Calculated properties

| compound | case | theory | remark | E_c (intrinsic, max. path slope, forward) [MV/cm] | E_c,int from the path's maximum slope, backward direction [MV/cm] |
|---|---|---|---|---|---|
| Ca/Sn co-substituted wurtzite AlN with cation-site fractions of 4.17% Ca and 4.17% Sn | zero stress, one Al₄₄Ca₂Sn₂N₄₈ SQS supercell, coherent switching path through the planar layered-hexagonal structure | PBEsol | the same calculation in r2SCAN+rVV10 missed its lab check; real films switch at far lower fields | 26.3 | 26.6 |
| polar Pca2₁ HfO₂ with cation-site fractions of 6.25% Mg and 6.25% W | σ = 0, one Hf₂₈Mg₂W₂O₆₄ SQS supercell, coherent polarization reversal with polar/spacer layer exchange | r2SCAN+rVV10 | this method missed its lab check; real films switch at far lower fields | 15.2 | 12.4 |
| polar Pca2₁ phase of Hf₀.₂₅Zr₀.₇₅O₂ with 3.12 cat.% Ca and compensating vacancies on 1.56% of O sites | σ = 0, one Zr₂₄Hf₇CaO₆₃ SQS supercell, coherent polarization reversal with polar/spacer layer exchange | r2SCAN+rVV10 | this method missed its lab check; real films switch at far lower fields | 8.9 | 8.9 |
| polar Pca2₁ phase of Hf₀.₅Zr₀.₅O₂ with 6.25 cat.% Tb and compensating vacancies on 1.56% of O sites | zero pressure, single Hf₁₅Zr₁₅Tb₂O₆₃ SQS realization, uniform (no nucleation or domain walls) switching via Pbcm with through-plane O displacement past the cations | PBEsol | the same calculation in r2SCAN+rVV10 missed its lab check; real films switch at far lower fields | 17.5 | 16.5 |
| polar Pca2₁ phase of Hf₀.₅Zr₀.₅O₂ with 3.12 cat.% Sr and compensating vacancies on 1.56% of O sites | film orientation (111), biaxial strain -2%, one Zr₁₆Hf₁₅SrO₆₃ SQS, switching path: uniform, via tetragonal | r2SCAN | the same calculation in r2SCAN+rVV10 missed its lab check; the tetragonal structure is distorted; real films switch at far lower fields | 18.6 | 8.7 |
| polar Pca2₁ Hf₀.₅Zr₀.₅O₂ with cation-site fractions of 3.12% Mg and 6.25% Ta | zero pressure, single Zr₁₅Hf₁₄Ta₂MgO₆₄ SQS realization, uniform (no nucleation or domain walls) switching via Pbcm with through-plane O displacement past the cations | PBEsol | the same calculation in r2SCAN+rVV10 missed its lab check; real films switch at far lower fields | 15.8 | 16.0 |
| polar Pca2₁ phase of ZrO₂ with 6.25 cat.% Ga and compensating vacancies on 1.56% of O sites | biaxially strained (0%) (111) film, single Zr₃₀Ga₂O₆₃ SQS, coherent polarization reversal, O-crossing path through Pbcm (cation planes traversed) | LDA | the same calculation in r2SCAN+rVV10 missed its lab check; real films switch at far lower fields | 15.3 | 14.7 |
| polar orthorhombic (Pca21) HfO2 with Y on 6.25% of the cation sites and compensating vacancies on 1.56% of the O sites | (111) film at -1% biaxial strain, one quasi-random Hf30Y2O63 cell, uniform polarization reversal with the polar and spacer layers swapping roles | PBEsol | the same calculation in r2SCAN+rVV10 missed its lab check; real films switch at far lower fields | 14.0 | 10.7 |
| wurtzite AlN with Mg on 8.33% of the cation sites and Si on 8.33% of the cation sites | (0001) film at +2% biaxial strain, one quasi-random Al40Mg4Si4N48 cell, uniform polarization reversal through the layered hexagonal structure | r2SCAN+rVV10 | this method missed its lab check; real films switch at far lower fields | 29.4 | 29.7 |
| Mg/Hf co-substituted wurtzite AlN with cation-site fractions of 8.33% Mg and 8.33% Hf | Al₄₀Mg₄Hf₄N₄₈ SQS (one configuration), (0001) film strained biaxially by +1%, homogeneous +P to -P or reverse switching through the layered hexagonal structure | PBEsol | the same calculation in r2SCAN+rVV10 missed its lab check; real films switch at far lower fields | 22.3 | 21.8 |
| polar Pca2₁ HfO₂ with cation-site fractions of 6.25% La and 6.25% Ta | biaxially strained (-2%) (001) film, single Hf₂₈La₂Ta₂O₆₄ SQS, coherent polarization reversal, O-crossing path through Pbcm (cation planes traversed) | LDA | the same calculation in r2SCAN+rVV10 missed its lab check; real films switch at far lower fields | 19.2 | 17.8 |